First-principles data

orthorhombic HfO2 (hafnium oxide) (Pbcn)
functional: a calculation of effective masses (r2SCAN on HSE06's structure, without spin-orbit coupling)
avg. m_h*: 3.08 m0
lowest hole effective mass in any crystal direction: 2.41 m0
effective hole mass m_h* along the direction of largest mass: 3.81 m0
hole DOS mass: 7.51 m0
vertical energy spacing from the valence band edge to the next band below: 0.01 eV
smallest energy separation to the next band among states near the valence band maximum: 0.00 eV

ZrSnSe3 (R-3)
functional: r2SCAN+rVV10, without spin-orbit coupling, averaged at 300 K, over all directions
avg. m_h*: 0.48 m0

trigonal NaAgGaAlO4 (P3m1)
functional: r2SCAN+rVV10, averaged at 300 K
avg. m_h*: 2.82 m0

orthorhombic Na2BaAgCd2P3 (C222_1)
functional: r2SCAN, averaged at 300 K, over all directions
avg. m_h*: 0.28 m0

rhombohedral TlF3 (thallium(III) fluoride) (R-3c)
functional: r2SCAN, averaged at 300 K, over all directions
avg. m_h*: 1.89 m0

orthorhombic lead tin sulfide PbSn2S5 (Pnma)
functional: r2SCAN+rVV10, without spin-orbit coupling, averaged at 300 K
avg. m_h*: 0.70 m0

cubic strontium lead oxide Sr3PbO4 (I-43m)
functional: r2SCAN, without spin-orbit coupling, averaged at 300 K, over all directions
avg. m_h*: 0.30 m0

In2TeS4 (I4/m)
functional: r2SCAN+rVV10, averaged at 300 K
avg. m_h*: 2.40 m0